DFT results

compound, space group, case, theory, remark, ΔE_B(P 2p) relative to the perfect crystal [eV], "initial-state component of the phosphorus 2p XPS chemical shift, referenced to the defect-free host [eV]", final-state term of the P 2p CLS (referenced to the defect-free bulk) [eV]
zinc blende gallium phosphide, "F-43m, cubic", "H-vacancy pair (H_i–V_Ga), charge -2, atom: P with 3 Ga at 2.31 to 2.32 Å, 2.2 Å from the defect", r2SCAN ΔSCF, "such values missed their lab check, which had only other elements; one k-point can split like atoms by about 0.3 eV", -1.38, -1.39, 0.01
zinc-blende InP, F-43m, "Ti on In's site, charge +1, atom: P with 1 Ti at 2.40 Å and 3 In at 2.61 Å, 2.4 Å from the defect", r2SCAN ΔSCF, "such values missed their lab check, which had only other elements; one k-point can split like atoms by about 0.3 eV", 0.23, 0.21, 0.02